First-principles data

γ-Y2Si2O7 in P21/c, monoclinic; r²SCAN; length of lattice vector a 4.704 angstrom; length of lattice vector b 10.85 angstrom; lattice parameter c 5.594 angstrom; calculated density 4.047 g cm⁻³; mean nearest-neighbor separation 1.742 angstrom; conventional unit-cell parameter β 96.08 ° [measured: density 4.04 g/cm³ (γ, theoretical (X-ray) density)]
CoNiSi4 in R-3m, (11-20) surface, 7.5 Å film; GGA-PBEsol; DOS within ~0.2 eV of EF 0.390 states/eV per atom
Re2PbO6 in R-3m, rhombohedral, In_{Re} center, site fraction 1/6; GGA-PBE; DOS within ~0.4 eV of EF 0.336 states/eV per atom
SrBaPI in R3m, rhombohedral, neutral V_{Ba} center, 28-atom supercell, referenced to the pure elements; GGA-PBE (remark: doubtful: it includes the strain energy of another functional's geometry); formation energy 4.37 eV
damiaoite (In2Pt); GGA-PBE; DOS within ~0.4 eV of EF 0.422 states/eV per atom
CdZn3Cl8 in R-3m, rhombohedral, freestanding sheet, 2-layer; HSE06@PBE; calculated direct gap Eg,dir 5.589 eV
AlSc2N3 in Cmc21, orthorhombic, Pb_{Al} center, site fraction 1/6; GGA-PBEsol; length of lattice vector a 10.83 angstrom; length of lattice vector b 6.216 angstrom; lattice parameter c 4.469 angstrom; mean dopant–neighbour distance over the 4 closest atoms 2.274 angstrom; atomic volume change ΔΩ/Ω0 3.435 %
TaVO5 in P21/m, (010) surface, 9.3 Å film; PBE+U; calculated energy gap 1.39 eV
WSSe in P-3m1, sheet, 4 layers; r2SCAN+D3(BJ); mean nearest-neighbor separation 2.450 angstrom; distance between the outermost atomic planes 22.30 angstrom; avg. interlayer spacing 6.339 angstrom
AlAgSe2 in I212121, orthorhombic, Cd_{Ag} center, biaxial ε∥ = -1.5% on (100), doping level 1/8; PBE+D3(BJ) (remark: doubtful: it includes the strain energy of another functional's geometry); substitutional energy 0.65 eV
hexagonal GaInO3(10-10) surface, 8.6 Å thick layer; GGA-PBEsol; ionization potential (IP) 6.17 eV
RhCo4 in I4/m, (110) surface, 7.9 Å film; RPBE; WF 3.69 eV
Zn2STe(11-20) surface in R3m, rhombohedral, 6.1 Å thick layer; GGA-PBE; ionization potential (IP) 5.48 eV
Ag3Li in P63/mmc, hexagonal, (0001) biaxial strain, ε∥ = +3%; GGA-PBEsol; DOS within ~0.4 eV of EF 0.295 states/eV per atom
Ga3Te2Se in C2/m; r2SCAN+D3(BJ); mean interatomic distance between selenium and its 3 nearest neighbouring atoms 2.498 angstrom
In4AsSb3 in Amm2, orthorhombic, Cd_{In} center (next to 2 As and 2 Sb), with 25% cadmium; r²SCAN; calculated occupied-unoccupied gap 0.000 eV; calculated largest Eg near the Fermi energy 0.219 eV